DFT results

Q: What does MACE-MPA-0 (machine-learned potential) give for Sr2AuAs (R3m)?
A: The arithmetic mean of the Voigt and Reuss shear moduli is 12.54 GPa, the VRH Young's modulus is 33.49 GPa, the elastic stiffness c11 is 52.39 GPa, the elastic stiffness c12 is 29.90 GPa, the elastic stiffness c13 is 21.69 GPa and the elastic stiffness c33 is 53.44 GPa.

Task: estimate the HISS result for LiZn₂ScSe₄ (I4̄2m, no. 121).
Answer: volume per atom 24 Å³/atom

Task: estimate the DFT (LDA) result for W₄C₂SiGe (P6̄m2, no. 187).
Answer: formation enthalpy 0.0 eV per atom

Q: What does HSE06+D3(BJ) give for Ga2BiSbSe4Te2 (Cm) (on the lattice of In2BiSbSe4Te2)?
A: The calculated energy gap is 0.3 eV.